Computed values

Calculations on the water-only wet etch step on an oxidized Ge nitride surface (cluster GeF3-NHGe(OH)3, Ge-N bond hydrolyzed) (associative mechanism, in pure water, 3 extra water molecules treated explicitly) with ωB97M-V/C-PCM//B3LYP-D4 (remark: this method missed its lab check; the change with temperature is unreliable) yield a decadic logarithm of the Eyring–Polanyi rate per bond in s⁻¹ at 80 °C in neat water of 8.3 and a decadic logarithm of the Eyring–Polanyi rate per bond in s⁻¹ at 160 °C in neat water of 7.6.
With LC-ωPBE-D3(BJ)/SMD//B3LYP-D4, we obtain for the aqueous cleavage of the Ga-As bond of Ga(OH)2(H2O)-AsH2 (a cluster model of GaAs) by OH⁻ (no further explicit waters, etchant at 1 mol/L, hydrolysis) (remark: this method missed its lab check; the change with temperature is unreliable; the metal has fewer neighbors than in many solids, so may react far more easily than its film; the metal may hold too few waters; with so few waters the barrier may be far off; ωB97M-V's barriers on metals are below measured ones) a log10 of the Eyring rate constant per bond (s⁻¹) at 80 °C and 1 M etchant of -2.4.
With r2SCAN-D4/SMD//B3LYP-D4, we obtain for the aqueous-phase reaction of OH⁻ with Si(SiH3)F2-SiH3 (Si cluster model) that breaks the Si-Si bond (associative pathway, 4 additional explicit waters, etchant concentration 1 mol/L) (remark: this method missed its lab check; the change with temperature is unreliable) a log10 of the Eyring rate constant per bond (s⁻¹) at 80 °C and 1 M etchant of 6.3.
Calculations on the aqueous cleavage of the Si-O bond of Si(CH3)2-O in the ring Si(CH3)2O(SiH2O)3 (a cluster model of a low-k organosilicate) by HF (3 further explicit waters, etchant at 1 mol/L, associative path) with ωB97M-V/C-PCM//B3LYP-D4 (remark: this method missed its lab check; the change with temperature is unreliable) yield a log10 of the Eyring rate constant per bond (s⁻¹) at 80 °C and 1 M etchant of -4.8.
With ωB97M-V/C-PCM//B3LYP-D4, we obtain for aqueous Si-N bond scission in SiF3-NHSiF3 (a cluster representing silicon nitride) by HF in the presence of H3O⁺ (3 more waters included explicitly, 1 mol dm⁻³ etchant with its components already associated, proceeds associatively) (remark: this method missed its lab check; the change with temperature is unreliable; rough, as its top isn't a saddle; ωB97M-V's Si-N barriers are far below those from measured etch rates) a log10(k_Eyring/s⁻¹) per bond at 80 °C with 1 mol/L pre-associated etchant of 3.8.
Calculations on the wet-etch step in which aqueous F⁻ breaks the Si-Br bond of Si(SiH3)3-Br (a model cluster for silicon previously etched with a halogen) (associative pathway, 2 additional explicit waters, etchant concentration 1 mol/L) with ωB97M-V/C-PCM//B3LYP-D4 (remark: this method missed its lab check; the change with temperature is unreliable; rough, as its top isn't a saddle) yield a log10 of the Eyring rate constant per bond (s⁻¹) at 80 °C and 1 M etchant of 7.2.
Calculations on aqueous-phase scission of the Si-N linkage of the cluster SiF3-N(SiH3)2 (model for Si3N4) by AcOH (associative pathway, 3 additional explicit waters, etchant concentration 1 mol/L) with r2SCAN-D4/SMD//B3LYP-D4 (remark: this method missed its lab check; the change with temperature is unreliable; another of the molecules may react from a side branch more easily; ωB97M-V's Si-N barriers are far below those from measured etch rates) yield a log10 of the Eyring rate constant per bond (s⁻¹) at 80 °C and 1 M etchant of 5.8.
With LC-ωPBE-D3(BJ)/SMD//B3LYP-D4, we obtain for the reaction of OH⁻(aq) with the low-k SiOCH model cluster Si(CH3)(OH)2-CH3 that cleaves the Si–C bond (associative pathway, 3 additional explicit waters, etchant concentration 1 mol/L) (remark: this method missed its lab check; the change with temperature is unreliable; B3LYP-D4 and ωB97M-V disagree, so the saddle may be misplaced) a log10 of the Eyring rate constant per bond (s⁻¹) at 80 °C and 1 M etchant of -11.1.
Calculations on HF/HCl-induced Si–O scission in Si(OSiH3)(OH)F-OSiH3 (a cluster mimicking SiO2) in aqueous medium (3 more waters included explicitly, 1 mol dm⁻³ etchant with its components already associated, proceeds associatively) with PBE0-D3(BJ)/SMD//B3LYP-D4 (remark: this method missed its lab check; the change with temperature is unreliable) yield a log10(k_Eyring/s⁻¹) per bond at 80 °C with 1 mol/L pre-associated etchant of 2.9.
Calculations on Hf–O bond cleavage in Hf(OH)3-OHf(OH)3 (a cluster model of HfO2) by H3PO4 in aqueous solution (+1 explicit H₂O, etchant 1 mol/L, metal coordinates the incoming group first) with PBE0-D3(BJ)/SMD//B3LYP-D4 (remark: this method missed its lab check; the change with temperature is unreliable; the metal has fewer neighbors than in many solids, so may react far more easily than its film; the metal may hold too few waters; ωB97M-V's barriers on metals are below measured ones; forms with a further bridge, which can be much lower, were left out) yield a log10 of the Eyring rate constant per bond (s⁻¹) at 80 °C and 1 M etchant of 4.8 and a log10 of the Eyring rate constant per bond (s⁻¹) at 160 °C and 1 M etchant of 5.9.
Calculations on the cleavage of the Sc–N bond by aqueous F⁻ in the ScCl2(H2O)-NHSc(OH)2(H2O) cluster model of ScN (pathway with the entering group first bound to the metal, at 1 M etchant with 3 more explicit waters) with LC-ωPBE-D3(BJ)/SMD//B3LYP-D4 (remark: this method missed its lab check; the change with temperature is unreliable; the metal has fewer neighbors than in many solids, so may react far more easily than its film; the metal may hold too few waters; ωB97M-V's barriers on metals are below measured ones; forms with a further bridge, which can be much lower, were left out) yield a log10 of the Eyring rate constant per bond (s⁻¹) at 80 °C and 1 M etchant of 3.9.
With LC-ωPBE-D3(BJ)/SMD//B3LYP-D4, we obtain for F⁻-induced Ge-Ge bond breaking in GeH2(GeH3)-GeH3 (a germanium cluster model) in water (4 extra explicit H2O, [etchant] = 1 M, direct route, no adduct) (remark: this method missed its lab check; the change with temperature is unreliable; ωB97M-V's barriers for Ge and SiGe are far above those from measured etch rates) a log10 of the Eyring rate constant per bond (s⁻¹) at 80 °C and 1 M etchant of -13.2.
With LC-ωPBE-D3(BJ)/SMD//B3LYP-D4, we obtain for Si–O bond cleavage in Si(OH)3-OSi(OH)3 (a cluster model of SiO2) by H3PO4 in aqueous solution (associative pathway, 4 additional explicit waters, etchant concentration 1 mol/L) (remark: this method missed its lab check; the change with temperature is unreliable) a log10 of the Eyring rate constant per bond (s⁻¹) at 80 °C and 1 M etchant of 0.8 and a log10 of the Eyring rate constant per bond (s⁻¹) at 160 °C and 1 M etchant of 0.8.
Calculations on H3O⁺-assisted hydrolysis of WO2(OH)–OWO2OH (a cluster mimicking WO3) at the W–O bond in water (no explicit water beyond the model, etchant concentration 1 mol·L⁻¹, hydrolysis mechanism) with r2SCAN-D4/SMD//B3LYP-D4 (remark: this method missed its lab check; the change with temperature is unreliable; rough, as its top isn't a saddle; the metal has fewer neighbors than in many solids, so may react far more easily than its film; the metal may hold too few waters; with so few waters the barrier may be far off; ωB97M-V's barriers on metals are below measured ones; forms with a further bridge, which can be much lower, were left out) yield a log10 of the Eyring rate constant per bond (s⁻¹) at 80 °C and 1 M etchant of 7.4 and a log10 of the Eyring rate constant per bond (s⁻¹) at 160 °C and 1 M etchant of 8.3.
With LC-ωPBE-D3(BJ)/SMD//B3LYP-D4, we obtain for the aqueous cleavage of the Si-O bond of Si(OH)2-O in the ring Si(OH)2O(SiH2O)2 (a cluster model of strained SiO2) by F⁻ with NH4⁺ (3 more waters included explicitly, 1 mol dm⁻³ etchant with its components already associated, proceeds associatively) (remark: this method missed its lab check; the change with temperature is unreliable) a log10(k_Eyring/s⁻¹) per bond at 80 °C with 1 mol/L pre-associated etchant of 3.2.
Calculations on the aqueous cleavage of the Si-O bond of Si(OH)-O at a corner of the cage Si4O6, whose other corners bear H (a cluster model of SiO2) by H3PO4 (3 further explicit waters, etchant at 1 mol/L, associative path) with ωB97M-V/C-PCM//B3LYP-D4 (remark: this method missed its lab check; the change with temperature is unreliable) yield a log10 of the Eyring rate constant per bond (s⁻¹) at 80 °C and 1 M etchant of 2.2 and a log10 of the Eyring rate constant per bond (s⁻¹) at 160 °C and 1 M etchant of 2.1.
Calculations on the aqueous oxidation of the Si-Si bond of Si(OH)3-Si(OH)3 (a cluster model of silicon) by H2O2 (3 further explicit waters, etchant at 1 mol/L, multistep oxidation) with ωB97M-V/C-PCM//B3LYP-D4 (remark: this method missed its lab check; the change with temperature is unreliable) yield a log10 of the Eyring rate constant per bond (s⁻¹) at 80 °C and 1 M etchant of -2.0.
Calculations on aqueous hydrolysis of the silicon–nitrogen bond by H2O in silicon nitride modeled as the Si(NH2)3-NH2 cluster (no additional explicit waters, 1 M etchant, associative pathway) with PBE0-D3(BJ)/SMD//B3LYP-D4 (remark: this method missed its lab check; the change with temperature is unreliable; ωB97M-V's Si-N barriers are far below those from measured etch rates) yield a decadic logarithm of the Eyring–Polanyi rate per bond in s⁻¹ at 80 °C in neat water of -2.3 and a decadic logarithm of the Eyring–Polanyi rate per bond in s⁻¹ at 160 °C in neat water of -0.2.
Calculations on the aqueous cleavage of the Si-O bond of SiF3-OSi(OH)3 (a cluster model of SiO2) by F⁻ (6 further explicit waters, etchant at 1 mol/L, associative path) with r2SCAN-D4/SMD//B3LYP-D4 (remark: this method missed its lab check; the change with temperature is unreliable) yield a log10 of the Eyring rate constant per bond (s⁻¹) at 80 °C and 1 M etchant of 8.7.
Calculations on the Ti–O cleavage reaction TiF3–OSi(OH)3 + H2O2 in water (titanium silicate cluster model, O–O bond unbroken) (pathway with the entering group first bound to the metal, at 1 M etchant with 3 more explicit waters) with LC-ωPBE-D3(BJ)/SMD//B3LYP-D4 (remark: this method missed its lab check; the change with temperature is unreliable; the metal has fewer neighbors than in many solids, so may react far more easily than its film; the metal may hold too few waters; ωB97M-V's barriers on metals are below measured ones; forms with a further bridge, which can be much lower, were left out) yield a log10 of the Eyring rate constant per bond (s⁻¹) at 80 °C and 1 M etchant of 8.4.
With r2SCAN-D4/SMD//B3LYP-D4, we obtain for the cleavage of the Ge–Si bond by aqueous F⁻ in the GeH2(SiH3)-SiH3 cluster model of SiGe (1 extra explicit H2O, etchant concentration 1 mol/L, direct, adduct-free) (remark: this method missed its lab check; the change with temperature is unreliable; with so few waters the barrier may be far off; ωB97M-V's barriers for Ge and SiGe are far above those from measured etch rates) a log10 of the Eyring rate constant per bond (s⁻¹) at 80 °C and 1 M etchant of -7.4.
With PBE0-D3(BJ)/SMD//B3LYP-D4, we obtain for Ge–Si bond cleavage in Ge(SiH3)2(OH)-SiH3 (SiGe cluster model) by OH⁻ and N(CH3)4⁺ in aqueous solution (3 more waters included explicitly, 1 mol dm⁻³ etchant with its components already associated, proceeds associatively) (remark: this method missed its lab check; the change with temperature is unreliable; ωB97M-V's barriers for Ge and SiGe are far above those from measured etch rates) a log10(k_Eyring/s⁻¹) per bond at 80 °C with 1 mol/L pre-associated etchant of -1.3.
With PBE0-D3(BJ)/SMD//B3LYP-D4, we obtain for HCl attack on Ga(OH)2(H2O)–OZn(OH)(H2O)2 with rupture of the Ga–O bond in aqueous solution (molecular model of indium, gallium, zinc or tin oxides such as IGZO or ITO) (3 additional explicit water molecules, 1 M preassociated etchant, incoming ligand binds to the metal first) (remark: this method missed its lab check; the change with temperature is unreliable; the metal has fewer neighbors than in many solids, so may react far more easily than its film; the metal may hold too few waters; ωB97M-V's barriers on metals are below measured ones; forms with a further bridge, which can be much lower, were left out) a log10(k_Eyring/s⁻¹) per bond at 80 °C with 1 mol/L pre-associated etchant of 6.0.
With r2SCAN-D4/SMD//B3LYP-D4, we obtain for the acid attack by aqueous H3O⁺ on Si(OH)2F-OH that hydrolyzes its Si-O bond (associative pathway, 3 additional explicit waters, etchant concentration 1 mol/L) (remark: this method missed its lab check; the change with temperature is unreliable; probably too high, as the hydronium must stay beside the bond) a log10 of the Eyring rate constant per bond (s⁻¹) at 80 °C and 1 M etchant of 2.3 and a log10 of the Eyring rate constant per bond (s⁻¹) at 160 °C and 1 M etchant of 2.4.
With PBE0-D3(BJ)/SMD//B3LYP-D4, we obtain for rupture of the Si–O linkage of Si(OH)3–OSi(CH3)3 by aqueous H3PO4, as a cluster model of a silylated oxide or low-k film (associative pathway, 3 additional explicit waters, etchant concentration 1 mol/L) (remark: this method missed its lab check; the change with temperature is unreliable) a log10 of the Eyring rate constant per bond (s⁻¹) at 80 °C and 1 M etchant of 0.2 and a log10 of the Eyring rate constant per bond (s⁻¹) at 160 °C and 1 M etchant of 0.4.
Calculations on the wet-chemical oxidation of the Si-H bond in a SiH(SiH3)(OH)-H cluster representing silicon by aqueous HO2⁻ (multistep oxidation in 1 M etchant with 3 extra explicit solvent waters) with PBE0-D3(BJ)/SMD//B3LYP-D4 (remark: this method missed its lab check; the change with temperature is unreliable) yield a log10 of the Eyring rate constant per bond (s⁻¹) at 80 °C and 1 M etchant of 5.1.
Calculations on the aqueous Ge(OGeH3)2(OH)-OGeH3 + OH⁻ reaction (Ge–O cleavage, GeO2 cluster model) (associative pathway, 3 additional explicit waters, etchant concentration 1 mol/L) with PBE0-D3(BJ)/SMD//B3LYP-D4 (remark: this method missed its lab check; the change with temperature is unreliable) yield a log10 of the Eyring rate constant per bond (s⁻¹) at 80 °C and 1 M etchant of 5.0.
With r2SCAN-D4/SMD//B3LYP-D4, we obtain for Al–N bond cleavage in Al(OH)F(H2O)-NHAl(OH)2(H2O) (a cluster model of AlN) by HCl in aqueous solution (3 additional explicit water molecules, 1 M preassociated etchant, incoming ligand binds to the metal first) (remark: this method missed its lab check; the change with temperature is unreliable; the metal has fewer neighbors than in many solids, so may react far more easily than its film; the metal may hold too few waters; ωB97M-V's barriers on metals are below measured ones; forms with a further bridge, which can be much lower, were left out) a log10(k_Eyring/s⁻¹) per bond at 80 °C with 1 mol/L pre-associated etchant of 0.4.
With r2SCAN-D4/SMD//B3LYP-D4, we obtain for H3O⁺-assisted HF scission of the B–N bond in B(NH2)(OH)–NHB(NH2)2 in water (boron nitride cluster model) (3 more waters included explicitly, 1 mol dm⁻³ etchant with its components already associated, proceeds associatively) (remark: this method missed its lab check; the change with temperature is unreliable; probably overstates the barrier, as another protonated group would leave first; rough, as its top isn't a saddle) a log10(k_Eyring/s⁻¹) per bond at 80 °C with 1 mol/L pre-associated etchant of 4.2.
Calculations on HCl-assisted aqueous H2O2 oxidation of Si-H in the Si(OSiH3)2(SiH3)-H model cluster of native silicon oxide (3 additional explicit water molecules, 1 M preassociated etchant, single-step oxidation) with ωB97M-V/C-PCM//B3LYP-D4 (remark: this method missed its lab check; the change with temperature is unreliable) yield a log10(k_Eyring/s⁻¹) per bond at 80 °C with 1 mol/L pre-associated etchant of -8.4.
Calculations on the aqueous Si(OH)2F-OSiH3 + HF2⁻ reaction (Si–O cleavage, SiO2 cluster model) (associative pathway, 6 additional explicit waters, etchant concentration 1 mol/L) with LC-ωPBE-D3(BJ)/SMD//B3LYP-D4 (remark: this method missed its lab check; the change with temperature is unreliable) yield a log10 of the Eyring rate constant per bond (s⁻¹) at 80 °C and 1 M etchant of 5.5.
With r2SCAN-D4/SMD//B3LYP-D4, we obtain for the Ge-Ge bond scission of the Ge model cluster GeH(GeH3)(OH)-GeH3 by H3O⁺-mediated acid hydrolysis in water (3 extra explicit H2O, [etchant] = 1 M, direct route, no adduct) (remark: this method missed its lab check; the change with temperature is unreliable; probably too high, as the hydronium must stay beside the bond; ωB97M-V's barriers for Ge and SiGe are far above those from measured etch rates) a log10 of the Eyring rate constant per bond (s⁻¹) at 80 °C and 1 M etchant of -13.2 and a log10 of the Eyring rate constant per bond (s⁻¹) at 160 °C and 1 M etchant of -10.2.